Calculated properties

Calculations on the aqueous cleavage of the Si-O bond of SiH2(SiH3)-OH (a cluster model of silicon) by F⁻ (3 further explicit waters, etchant at 1 mol/L, associative path) with ωB97M-V/C-PCM//B3LYP-D4 (remark: this method missed its lab check) yield a ΔG‡(TS1) vs. separated reactants (Si–F formation, 25 °C) of 42.0 kJ/mol and a Gibbs free energy of the product complex relative to the separated reactants at 25 °C of 93.4 kJ/mol. Calculations on the splitting of the Si–Cl bond in Si(SiH<sub>3</sub>)<sub>3</sub>–Cl (a cluster mimicking Si after halogen-based etching) on reaction with HF under aqueous conditions (1 further explicit water, etchant at 1 mol/L, associative path) with r2SCAN-D4/SMD//B3LYP-D4 (remark: this method missed its lab check; in ωB97M-V/SMD it lies below a neighboring minimum, so is no barrier from that side) yield a Gibbs energy of activation for TS1 measured from the separated reactants (Si-F formation and H transfer, 25 °C) of 42.0 kJ/mol. With ωB97M-V/SMD//B3LYP-D4, we obtain for the oxidation of the Si–Si bond in the silicon cluster model Si(SiH<sub>3</sub>)<sub>3</sub>-SiH<sub>3</sub> by ClO⁻ in aqueous solution (3 further explicit waters, etchant at 1 mol/L, multistep oxidation) (remark: this method missed its lab check; no saddle was found, so a constrained structure stands in for it) a ΔG‡(TS1) vs. separated reactants (Si–O formation, 25 °C) of 41.2 kJ/mol. With ωB97M-V/C-PCM//B3LYP-D4, we obtain for Si–Si bond cleavage in the SiGe cluster model SiF<sub>3</sub>-Si(GeH<sub>3</sub>)<sub>3</sub> by OH⁻ in aqueous solution (3 further explicit waters, etchant at 1 mol/L, associative path) (remark: this method missed its lab check) a ΔG‡(TS1) relative to separated reactants (Si–O formation + 2 H transfers, 25 °C) of 39.7 kJ/mol, a G(first intermediate, adduct) − G(separated reactants) at 25 °C of -78.0 kJ/mol, a relative free energy of TS2 at 25 °C (Si-O bond formation, separated reactants taken as zero) of -52.0 kJ/mol, a Gibbs free energy change from the separated reactants to the second intermediate, an adduct, at 25 °C of -47.4 kJ/mol, a Gibbs energy of the third transition state relative to the separated reactants, Si-Si breaks, 25 °C of -28.3 kJ/mol and a G<sub>rel</sub> of intermediate 3 (bond cleaved, new substituent on the central atom, 25 °C, zero at isolated reactants) of -60.1 kJ/mol. With DLPNO-CCSD(T)/CBS//B3LYP-D4 plus ωB97M-V/SMD solvation, we obtain for the aqueous-phase Si-H cleavage reaction between HF and the Si(SiH<sub>3</sub>)<sub>3</sub>-H cluster representing silicon (2 further explicit waters, etchant at 1 mol/L, associative path) (remark: this method missed its lab check; in ωB97M-V/SMD it lies below a neighboring minimum, so is no barrier from that side) a ΔG‡(TS1) relative to separated reactants (Si–F formation + 2 H transfers, 25 °C) of 134.1 kJ/mol. Calculations on the Si-Si bond of SiH(OH)-Si on an edge of an H-terminated ten-atom silicon cluster (a (100) surface model), oxidized by H<sub>2</sub>O<sub>2</sub> in the presence of HCl in water (3 further explicit waters, etchant at 1 mol/L, its parts already together, multistep oxidation) with ωB97M-V/SMD//B3LYP-D4 (remark: this method missed its lab check; in ωB97M-V/SMD it lies below a neighboring minimum, so is no barrier from that side) yield a Gibbs energy of activation for TS1 measured from the separated reactants (Si-O formation and H transfer, 25 °C) of 42.9 kJ/mol.